Task: estimate the r²SCAN result for D022 Al₃Nb (space group I4/mmm).
Answer: density of states within about 0.4 eV of the Fermi energy 0.163 states/eV per atom

Task: estimate the r²SCAN result for BaMg6Ag2 (space group P4/mmm).
Answer: density of states within about 0.4 eV of the Fermi energy 0.457 states/eV per atom

Q: What does OFR2 give for a neutral H interstitial in Hf4InN3 (space group P63/mmc) (48-atom cell) (remark: doubtful)?
A: The density of states within about 0.4 eV of the Fermi energy is 0.256 states/eV per atom.

Task: estimate the r²SCAN result for the neutral Cᵢ defect in Fe₄ScTa (space group F4̄3m) (24-atom cell).
Answer: density of states within about 0.4 eV of the Fermi energy 0.563 states/eV per atom, degree of spin polarisation around EF -7.14 %, net μ_spin per cell 28.41 μ_B and largest on-site spin moment 2.546 μ_B

Task: estimate the PBEsol result for Au₇Ba₂Bi (space group P4̄m2).
Answer: density of states within about 0.4 eV of the Fermi energy 0.348 states/eV per atom

Q: What does PBEsol give for Cd substituting for Au (5-fold site) in LaAu3In4 (space group P4/mmm) (1 in 12)?
A: The density of states within about 0.4 eV of the Fermi energy is 0.423 states/eV per atom.

Task: estimate the PBEsol result for a neutral Pt-on-Si antisite in Ba2PtSi (space group R3m) (28-atom cell).
Answer: density of states within about 0.4 eV of the Fermi energy 0.811 states/eV per atom

Task: estimate the r²SCAN result for the neutral V_W defect (site 1 of 2) in Co₁₂NbTaW₂ (space group P3m1) (48-atom cell) (remark: doubtful: the cells may be in different spin or electronic states, so their differences needn't come from the stated change).
Answer: density of states within about 0.4 eV of the Fermi energy 0.687 states/eV per atom and net μ_spin per cell 23.3 μ_B

Q: What does OFR2 give for CoFe₃Sn₄ (space group Im3̄m) (remark: not the ground state)?
A: The density of states within about 0.4 eV of the Fermi energy is 0.999 states/eV per atom, the degree of spin polarisation around EF is -6.48 % and the largest on-site spin moment is 0.847 μ_B.

Task: estimate the WC result for Ag₅STe₂ (space group C2/c).
Answer: density of states within about 0.4 eV of the Fermi energy 0.393 states/eV per atom

Q: What does r²SCAN give for a neutral Ba interstitial in BaMg8Al4 (space group I4/mmm) (52-atom cell)?
A: The density of states within about 0.4 eV of the Fermi energy is 0.393 states/eV per atom.

Task: estimate the HSE12s result for Ti3Fe (space group Cmcm).
Answer: density of states within about 0.4 eV of the Fermi energy 0.912 states/eV per atom

Q: What does TM give for a neutral Al vacancy in Ag7Al (space group Fm-3m) (32-atom cell)?
A: The density of states within about 0.4 eV of the Fermi energy is 0.276 states/eV per atom.

Task: estimate the HSE06 result for the neutral V_Cu defect in BaCu₃Pd₂ (space group P6/mmm) (36-atom cell).
Answer: density of states within about 0.4 eV of the Fermi energy 0.244 states/eV per atom

Task: estimate the r²SCAN result for Ir substituting for Pt in LaPtAuGa2 (space group Cmme) (1 in 6).
Answer: density of states within about 0.4 eV of the Fermi energy 0.558 states/eV per atom

Task: estimate the r2SCAN+SOC result for AgAu₂Mg₂ (space group P4/mbm).
Answer: density of states within about 0.4 eV of the Fermi energy 0.290 states/eV per atom